DFT results

HSY [P-6m2, hexagonal]
functional: GGA-PBEsol
energy of formation: -1.7 eV/atom

PW [I41md, tetragonal]
functional: GGA-PBEsol
energy of formation: -0.5 eV/atom

Rh2ScTi [P4/mmm, tetragonal]
functional: r2SCAN-L
remark: doubtful: it includes the strain energy of another functional's geometry
energy of formation: -0.9 eV/atom

FeCoPCl [Pmm2]
functional: r²SCAN
remark: doubtful: it includes the strain energy of another functional's geometry
energy of formation: 0.0 eV/atom

CdMgSe2 [I-42d, tetragonal]
functional: SOGGA
energy of formation: -0.8 eV/atom

SSe3Te2Zr3 [P3m1, trigonal]
functional: rev-vdW-DF2
energy of formation: -1.3 eV/atom

HgSTe3Zn3 [R3m, rhombohedral]
functional: MACE-MPA-0 (machine-learned potential)
energy of formation: -0.4 eV/atom

Ag2Cu4Ir [Imm2]
functional: GGA-PBEsol
energy of formation: 0.2 eV/atom

Fe2Ir4GaAl [P4/mmm]
functional: GGA-PBEsol
energy of formation: -0.3 eV/atom

Na2Se4SnSr [I-42m, tetragonal]
functional: HSE
remark: doubtful: it includes the strain energy of another functional's geometry
energy of formation: -1.2 eV/atom

CdI2O2Sr2 [C2/m, monoclinic]
functional: r2SCAN-L
remark: doubtful: it includes the strain energy of another functional's geometry
energy of formation: -2.1 eV/atom

NiO2Zn [Pmmm, orthorhombic]
functional: r²SCAN
remark: doubtful: it includes the strain energy of another functional's geometry
energy of formation: -1.4 eV/atom

BrCl3Ni2 [P-1, triclinic], P-1 ordering, 43% unlike pairs
functional: MS1
remark: doubtful: it includes the strain energy of another functional's geometry
energy of formation: -0.5 eV/atom

Cd3S5SeZn3 [P1, triclinic]
functional: GGA-PBEsol
energy of formation: -0.7 eV/atom

PdAuAg2In6 [P2]
functional: SCAN
remark: doubtful: it includes the strain energy of another functional's geometry
energy of formation: -0.2 eV/atom

HfMoPtS6 [P3m1]
functional: r2SCAN+D3(BJ)
energy of formation: -1.0 eV/atom

CoCu7 [P-6m2]
functional: GGA-PBEsol
energy of formation: 0.3 eV/atom

CCd2LaOs2 [P4/mmm, tetragonal]
functional: GGA-PBEsol
energy of formation: 0.1 eV/atom

BaGa5Ir2 [Immm, orthorhombic]
functional: vdW-DF-C09
remark: doubtful: it includes the strain energy of another functional's geometry
energy of formation: -0.5 eV/atom

La2O2Y [I4/mmm, tetragonal]
functional: GGA-PBEsol
energy of formation: -2.1 eV/atom

RbLa2TlSe4 [P-6m2]
functional: PET-OMAD-S (machine-learned potential)
energy of formation: -1.5 eV/atom

AlAs3In5N3 [P3m1, trigonal]
functional: MS-B86bl
remark: doubtful: it includes the strain energy of another functional's geometry
energy of formation: 0.1 eV/atom

CGe [P3m1, trigonal]
functional: r2SCAN+D3(BJ)
energy of formation: 0.3 eV/atom

Hf2Ta3Al6 [Cmmm]
functional: r²SCAN
energy of formation: -0.3 eV/atom

O7Pb2Sr3 [I4/mmm, tetragonal]
functional: HSE
energy of formation: -1.9 eV/atom

As2Ga2NSb [Imm2, orthorhombic]
functional: MACE-MPA-0 (machine-learned potential)
energy of formation: 0.0 eV/atom

Ag5Sn [Amm2, orthorhombic]
functional: r²SCAN
energy of formation: 0.0 eV/atom

C12H12Cl4AuN2 [P-1, triclinic]
functional: r2SCAN+D3(BJ)
remark: doubtful: a missing or small moment may come from starting with too little spin, or none
energy of formation: -0.2 eV/atom

CdHg2Mg2S8Zn3 [Pm, monoclinic]
functional: GGA-PBEsol
energy of formation: -0.8 eV/atom

MgAuAg [I4mm]
functional: OFR2
remark: doubtful: it includes the strain energy of another functional's geometry
energy of formation: -0.3 eV/atom

antiperovskite CGaNi3
functional: GGA-PBEsol
energy of formation: -0.1 eV/atom

CuInSe2 [R-3m, rhombohedral]
functional: mBEEF
energy of formation: -0.2 eV/atom
experiment: CuInSe2 (I-42d): formation enthalpy = -200 kJ/mol